r2SCAN+rVV10 predicts that one phosphorus atom on free-standing monolayer hexagonal BN with a four-atom pore made by removing one N and its three neighbours (where it lands) (remark: bonds of the sheet break open) has a largest opposing on-site moment, absolute value inside the PAW augmentation sphere of 0.53 μ_B and a magnitude of the largest atomic moment in its PAW sphere of 0.56 μ_B.
r2SCAN meta-GGA predicts that vacant O site in amorphous In–Ta oxide (In:Ta = 5:1) (Fermi level at the conduction band minimum, against ½O2) (remark: a learned potential made the glass; not checked against measurements; single trapped electrons weren't searched, and may be lower in hybrids; some of its traps are shallow in r2SCAN, and may ionise in a larger cell; at some sites another trap is over 1 eV lower) has a standard deviation of the formation energy over sites, charge state 0 of 0.62 eV.
HSE06 hybrid DFT gives a nearest-neighbor N_O–Cl_O pair in α-Al₂O₃ in R-3c, rhombohedral (charge +1, spin 1/2, about C1 symmetry, nucleus: Cl with 4 Al at 2.15 to 2.32 Å, part of the defect, 2.61 Å from the atom with the most spin) a CQ(³⁵Cl) of 13.9 MHz, an asymmetry parameter η of 0.74, a N↑ − N↓ in the atom's Voronoi cell of 0.054 electrons, a s-orbital spin population in the atom's PAW sphere of 0.004 electrons, an integrated p spin density inside the atomic PAW sphere of 0.039 electrons and a d-orbital spin population in the atom's PAW sphere of 0.005 electrons.
PBEsol + Landauer transport gives a CsCl-type NiAl bicrystal with Mn-for-Al substitution at its Σ5 (210)[001] symmetric tilt boundary (5.45 solute atoms per nm²) (remark: the same calculation in r2SCAN missed its lab check on pure metals' clean boundaries; what a magnetic solute adds depends strongly on the functional; may not be converged) a RA of the spin-up channel alone of 2.02 fΩ m² and a spin-down areal resistance of 2.10 fΩ m².
r2SCAN+rVV10 with HSE06 band edges predicts that W on Al's site in Al4Sb3As in P-43m (an ordered alloy, in the growth that favours it most, with chemical potentials relative to the elements of 0 eV for W and -0.48 eV for Al) (remark: not checked against measurements) has a defect formation energy of the +3 charge state for EF at the valence band edge of 3.63 eV, a defect formation energy of the +2 charge state for EF at the valence band edge of 3.08 eV, a defect formation energy of the +1 charge state for EF at the valence band edge of 2.77 eV, a defect formation energy of the 0 charge state for EF at the valence band edge of 3.56 eV, a defect formation energy of the -1 charge state for EF at the valence band edge of 5.13 eV and a defect formation energy of the -2 charge state for EF at the valence band edge of 6.95 eV.
DD-r2SCAN predicts that the Ni_B defect in zinc blende BN (net spin 2 μB at charge -1 and 1 μB at charge -2) has a (1-/2-) level relative to the valence band maximum of 5.76 eV and a (1-/2-) level's depth below the conduction band minimum of 0.92 eV.
r2SCAN molecular dynamics gives the recoil ejection of ZnCl from the surface of rearranged form of amorphous InGaZnO4 with OH, then modified (added HCl: 3.4 per nm²) (kick along the outward normal to the group ZnCl as a whole, which has 2 Zn-O bonds to the surface and whose Zn lies 1.08 Å below the highest atom, 1.16 nm² cell at 0 K, one trajectory after a recoil of 5.227 eV, the departing fragment being the kicked atoms with any ligands that hung on them, less any that have broken away) (remark: may be off, as the trajectory didn't conserve energy well; a learned potential made the glass) a perpendicular kinetic energy of the ejecting fragment, t = 16.3 fs of 4.64 eV, a perpendicular kinetic energy of the ejecting fragment, t = 34.3 fs of 3.42 eV, a perpendicular kinetic energy of the ejecting fragment, t = 56.8 fs of 2.03 eV, a perpendicular kinetic energy of the ejecting fragment, t = 85.3 fs of 1.34 eV, a perpendicular kinetic energy of the ejecting fragment, t = 121.3 fs of 0.69 eV and a perpendicular kinetic energy of the ejecting fragment, t = 167.8 fs of 0.41 eV.
r2SCAN meta-GGA predicts that an O atom (bonded to 3 In; 3.37 Å from the defect) at interstitial H (charge -1; as H on metal; nearest metals Zn at 1.6 Å, In at 1.9 Å, In at 2.3 Å, Zn at 3.0 Å and Zn at 3.5 Å) in amorphous In-Ga-Zn oxide (In:Ga:Zn = 3:1:1) (remark: such values missed their lab check; a learned potential made the glass; usually not the lowest form at this charge) has an electric quadrupole coupling constant C_Q of the O-17 nucleus of 5.93 MHz and an electric field gradient asymmetry parameter of 0.35.
PBE0-D3(BJ)//ωB97X-D3(BJ) predicts that gaseous Sc(OH)(OiPr)2 (name: hydroxodiisopropoxoscandium) (remark: not checked against measurements) has a vertical IE of 8.90 eV, an IP_ad of 8.54 eV, an adiabatic electron affinity Eea of 0.35 eV and a first VDE of the corresponding monoanion of 0.64 eV.
HSE06 hybrid DFT predicts that Os on Ge's site in rutile GeO2 in P42/mnm (net spin 2 μB at charge 0 and 1 μB at charge -1) (remark: such values missed their lab check) has an E_rel (q = 0, from the q = -1 geometry) of 0.74 eV, a Huang–Rhys factor for lattice relaxation after the charge-state change -1 → 0, evaluated in charge state 0 of 9.1, an effective vibrational quantum ħΩ at charge 0 along the generalized coordinate Q between charge states 0 and -1 of 75 meV, an E_rel (q = -1, from the q = 0 geometry) of 0.72 eV, a Huang–Rhys factor for lattice relaxation after the charge-state change 0 → -1, evaluated in charge state -1 of 8.9 and an effective vibrational quantum ħΩ at charge -1 along the generalized coordinate Q between charge states 0 and -1 of 73 meV.
r2SCAN meta-GGA predicts that the Taᵢ defect in ordered Ga₀.₈₇₅Al₀.₁₂₅As in F-43m, cubic (an ordered alloy) has a Bader charge of the Ta atom in charge state +2 of 1.10 e, a Bader charge of the Ta atom in charge state +1 of 0.88 e and a Bader charge of the Ta atom in charge state 0 of 0.79 e.
HSE06 ΔSCF on HSE06+D3(BJ) geometries gives an O atom (bonded to 4 Hf at 2.09 to 2.69 Å; 2.7 Å from the defect's centre; 3.4 Å into the amorphous HfO2 from the interface) at an O dangling bond (backed by one Hf) (charge -1; 2.0 Å into the amorphous HfO2 from the interface) in a stack of amorphous HfO₂/monolayer WS₂ stack (remark: atoms' shifts narrowly missed their lab check; one small model of the interface) a ΔBE(O 1s) vs. the interior mean of defect-free amorphous HfO₂ of -0.57 eV.
r2SCAN meta-GGA predicts that Cd on Ga's site next to interstitial H in zinc-blende GaP in F-43m (in its lowest form at each charge) (remark: not checked against measurements) has a defect relaxation volume for q = 0 of 17.7 Å3, a dE_f/dε for biaxial strain in the (001) plane, tension positive, q = 0 of -111 meV/%, a lowest slope of formation energy vs. tensile strain among defect orientations, uniaxial stress along [110], charge 0 of -56 meV/% and a highest slope of formation energy vs. tensile strain among defect orientations, uniaxial stress along [110], charge 0 of -53 meV/%.
r2SCAN+rVV10 gives a Si atom (bonded to 2 Si and 2 Ti of the surface) of reacted SiCl2 (split into Si (on Si and Ti) and 2 × Cl (on Ti)) on clean C54-TiSi₂(001) slab (coverage 0.64 per nm²) (remark: the thin slab distorts; the surface is metastable, as it has a lower form; other products may be lower) a length of the Si–Si bond to the surface of 2.30 Å, a shortest Si(adsorbate)–Ti(surface) bond length of 2.83 Å, a d_max(Si–Ti) to the surface of 2.87 Å and a Δz above the uppermost heavy atom of the adsorbate-free surface of 1.7 Å.
RPBE//r2SCAN+rVV10 predicts that the reaction 1/2 F2(g) → F(surface) on O-modified Ir(111) (0.25 ML O in fcc threefold hollows, 2×2) with 11.8 F per nm² adsorbed (1.02 nm² cell) (remark: r2SCAN+rVV10 missed its lab check; a rebuilt layer, which a real surface needn't reach; r2SCAN+rVV10's magnetism here may be an artefact) has a cumulative average reaction energy up to this coverage, starting from zero of -1.82 eV and a mean differential reaction energy over the coverage step from 7.9 per nm² to this coverage of -1.64 eV.
r2SCAN meta-GGA predicts that a Zn atom (bonded to 4 O; 2.50 Å from the defect) at interstitial H (charge -1; as a hydroxyl; nearest metals Zn at 2.4 Å, Zn at 2.5 Å, In at 2.6 Å, Ga at 2.9 Å and Ga at 3.3 Å) in a-In–Ga–Zn–O with cation ratio In:Ga:Zn = 2:3:1 (remark: not checked against measurements; a learned potential made the glass; metals trap two of the electrons, and in HSE06 such forms are almost never as stable as charge +1; includes a lasting rearrangement of the glass; without the cell's charged background, about 0.2 eV higher per unit of positive charge; with the core hole its sign may differ) has a Zn 1s XPS binding energy shift (initial-state approximation) referenced to the mean of all Zn sites in the defect-free film of -0.03 eV and a Zn 1s binding energy shift in the initial-state approximation, relative to the same atom without the defect of -0.11 eV.
PBEsol ΔSCF on r2SCAN geometries predicts that a nearest-neighbor Fᵢ–Ti_Si pair in 4H-SiC in P6₃mc, hexagonal (4H polytype, charge +1, on the Si site with 4 C at 1.88 to 1.89 Å, atom: Ti with 1 F at 1.86 Å, 4 C at 1.99 to 2.11 Å and 3 Si at 2.55 Å, part of the defect) (remark: such values missed their lab check, which had only other elements) has a Ti 2p core-level binding energy shift relative to substitutional Ti on the Si site in charge state 0 of 0.26 eV.
r2SCAN meta-GGA predicts that an O atom (bonded to 3 Ga; 2.36 Å from the defect) at an O vacancy (charge +2; the missing O was bonded to 3 Ga; nearest metals Ga at 1.7 Å, Ga at 2.3 Å, Ga at 2.3 Å, Ga at 3.4 Å and Ga at 3.6 Å) in a-In–Ga–Zn–O with cation ratio In:Ga:Zn = 1:4:1 (remark: not checked against measurements; a learned potential made the glass; without the cell's charged background, about 0.2 eV higher per unit of positive charge; with the core hole its sign may differ) has an O 1s XPS binding energy shift (initial-state approximation) referenced to the mean of all O sites in the defect-free film of 0.77 eV and an O 1s binding energy shift in the initial-state approximation, relative to the same atom without the defect of 0.39 eV.
DFT (PBEsol) gives Sn-for-Al substitution at the Σ5 (310)[001] symmetric tilt grain boundary in IrAl of CsCl type (one solute atom per 0.85 nm²) (remark: not checked against measurements) a free-surface minus interface segregation energy per solute atom (Rice-Wang, negative = embrittling), with the most stable site on either fracture surface of -1.16 eV.
PBEsol on HSE06 geometries gives a nearest-neighbor v_Al–S_N pair in 2H-AlN (charge 0, spin 1, about Cs symmetry, nucleus: Al with 4 N at 1.88 to 1.89 Å, 1.89 Å from the atom with the most spin, mean of 2 alike) (remark: the isotropic part lacks core polarization) an a_iso(²⁷Al) of -10.4 MHz and a ²⁷Al anisotropic hyperfine constant b (A∥ = a + 2b) of 0.55 MHz.
r2SCAN+rVV10 gives O₂ over fluorinated c-In₂O₃(111) (bixbyite, 10.1 F per nm²) (coverage 0.56 per nm², intact) (remark: one of several forms of this termination) a Bader net charge on the adsorbed molecule or its fragments of 0.01 e, an adsorption-induced vacuum level shift of -0.10 eV and a magnitude of the net Hirshfeld spin moment on the adsorbate of 1.95 μ_B.
r2SCAN-D4/SMD//B3LYP-D4 gives the reaction Si(SiH₃)F₂-SiH₃ + OH⁻ (Si-Si cleavage, aqueous, Si cluster model) (6 further explicit waters, etchant at 1 mol/L, associative path) (remark: this method missed its lab check; in ωB97M-V/SMD it lies below a neighboring minimum, so is no barrier from that side) a Gibbs free energy of the first transition state (Si-O bond formation and H transfer) relative to the separated reactants at 25 °C of 18.6 kJ/mol.
rev-vdW-DF2 with spin-orbit coupling gives AbC/AbC-stacked HfSSe over HfS₂ (S, Hf and Se planes from the bottom up) (sites lettered from the bottom, anions in capitals, strained to a common lattice) (remark: not checked against measurements) a Γ-point valence band edge referenced to the upper vacuum level of -5.694 eV, a projected weight of the highest-energy valence band state on layer 1 from the bottom of 0.00 %, a projected weight of the highest-energy valence band state on layer 2 from the bottom of 100 %, a conduction band edge at M with respect to the vacuum level above the slab of -5.321 eV, a CBM weight on layer 1 from the bottom of 83 % and a CBM weight on layer 2 from the bottom of 17 %.
HSE06 hybrid DFT predicts that ferroelectric orthorhombic HfO₂ (space group Pca21) with 3.12% of the anion sites occupied by N and 3.12% by H (stress-free, Hf32O60N2H2 cell, single domain, axis 1 the long one and 3 along the polarization as counted from fluorite) (remark: not checked against measurements) has an elastic stiffness C11 of 385 GPa, an elastic stiffness C22 of 417 GPa, an elastic stiffness C33 of 420 GPa, an elastic stiffness C23 of 135 GPa, an elastic stiffness C13 of 110 GPa and an elastic stiffness C12 of 144 GPa.
LAK on r2SCAN geometries predicts that a Zn atom (neighbours O at 1.87, 1.95, 1.97 and 2.04 Å; nearest metal Ga at 2.95 Å; 4.42 Å from the defect) at an O vacancy holding one H (charge 0; as H on metal; the missing O was bonded to 3 Ga; nearest metals Ga at 1.7 Å, Ga at 2.0 Å, Ga at 2.0 Å, Zn at 3.5 Å and Ga at 3.5 Å) in amorphous ternary oxide containing gallium and zinc in a mole ratio of 2 to 1 (remark: a learned potential made the glass; this form is never the stable one in HSE06) has a s-orbital spin population in the atom's PAW sphere of 0.004 electrons, a p component of the local spin magnetization in the PAW sphere of 0.003 electrons and a d-orbital spin population in the atom's PAW sphere of 0.001 electrons.
rev-vdW-DF2 gives Al(CH₃)₂Cl* on Al–Sc-terminated Al₃Sc(111) with 3.0 preadsorbed Cp groups per nm² (2.03 nm² cell) (remark: this method missed its lab check on clean surfaces; the surface itself rearranges; may include a further rebuilding of the surface) an adsorption energy ΔE_ads (exothermic negative) of -0.89 eV.
r2SCAN with semicore states predicts that an In atom (bonded to 6 O at 2.12 to 2.23 Å) in amorphous ternary oxide containing indium and zinc in a mole ratio of 1 to 1 (defect-free, quenched sample 6) (remark: such values missed their lab check, which had only other elements; a learned potential made the glass; the sign means little, as η is near 1) has a C_Q(¹¹⁵In) of -126 MHz.
PBEsol on r2SCAN geometries gives Os diffusing by the vacancy mechanism in Rh in Fm-3m, cubic (on Rh's site, paired with a vacancy of Rh) (remark: the same calculation in r2SCAN missed its lab check on differences between solutes) an activation energy of diffusion with equilibrium vacancies of 4.92 eV and an activation energy of diffusion at a fixed vacancy concentration of 2.75 eV.
DFT (PBEsol) predicts that diffusion of Cl along the (10-11)[1-210] symmetric tilt GB in hcp Ru (remark: the same calculation in r2SCAN missed its lab check) has an activation energy for diffusion along [1-210] (including any defect formation energy) of 2.61 eV, an activation energy for diffusion along [10-1-2] (including any defect formation energy) of 4.06 eV, an activation energy difference relative to bulk diffusion, along the easiest direction of -1.47 eV and a lowest grain-boundary diffusion activation energy relative to bulk, including the segregation energy of -2.19 eV.
TASK gives substitutional In on the P site near the In-terminated InP(001) surface covered with Al₂O₃ (4.7 Å into the InP from interface 2, the lower cation-terminated (001) face of InP against Al2O3, at a site bonded to 4 In) (remark: one site in one model; a metastable level in HSE06; includes a wider rearrangement of the stack; not converged with the cell's size; the same calculation in HSE06 missed its lab check) a (+3/+1) charge transition level above the VBM of InP of 0.19 eV.
HSE06 ΔSCF on r2SCAN geometries predicts that a nearest-neighbor v_O–Ta_Hf pair in ordered Hf₀.₅Zr₀.₅O₂ in Pc, monoclinic (polar orthorhombic phase, Hf and Zr in alternate (001) planes, charge +1, on the O site with 2 Hf at 2.13 to 2.25 Å and 2 Zr at 2.13 to 2.26 Å, atom: Ta with 6 O at 1.93 to 2.19 Å, part of the defect) (remark: such values missed their lab check, which had only other elements; the frozen core may make Ta's shifts 10 to 20% too large) has a Ta 4f core-level binding energy shift relative to substitutional Ta on the Hf site in charge state +1 of -1.49 eV.
PBE0-D3(BJ)/SMD//B3LYP-D4 with 12 explicit outer waters predicts that [MoO₂(C₂HO₄)₂(H₂O)](aq) + C₂H₂O₄(aq) = [MoO₂(C₂HO₄)₂(C₂H₂O₄)](aq) + H₂O (ligand, in any protonation state: oxalate) (remark: not checked against measurements, and ωB97M-V/SMD's mean absolute error on binding constants is 2.5 log units) has a log_10 K (25 °C) of -6.7.